Simulation summary

| compound | symmetry | method | formation energy from the elements [eV/atom] |
|---|---|---|---|
| MnPtSi | P-62m | r²SCAN | -0.7 |
| AuInMoS$_{4}$ | P2 | r2SCAN+rVV10 | -0.6 |
| MgO$_{10}$V$_{4}$ | P-1 | r2SCAN+U | -2.5 |
| Nb$_{2}$Se$_{5}$Zn$_{2}$ | Pca2$_{1}$ | r2SCAN+rVV10 | -0.9 |
| LaAu2InO4 | P-3c1 | r²SCAN | -1.6 |
| Fe$_{6}$TaTi | P-6m2 | r²SCAN | 0.1 |
| GeRh$_{2}$S$_{5}$ | Pnnm | r2SCAN+rVV10 | -0.4 |
| LaNbSe$_{5}$V$_{2}$ | P1 | r2SCAN+rVV10 | -1.4 |